First-principles data

Sr2HfZn intermetallic (Pmma) by DFT-r2SCAN -> E_compound − E_competing phases 2 meV per atom, DOS at EF 0.62 per eV per atom
Nb6Mn6BeSi3As2 (P3) by DFT-r2SCAN -> E_compound − E_competing phases 1 meV per atom, DOS at EF 0.35 per eV per atom
Ru3Pt3Ga intermetallic (P-1) by DFT-r2SCAN -> E_compound − E_competing phases 34 meV per atom
BN5Si3 (R-3) by DFT-r2SCAN -> E_compound − E_competing phases 127 meV per atom, cohesive energy per atom 6.08 eV atom⁻¹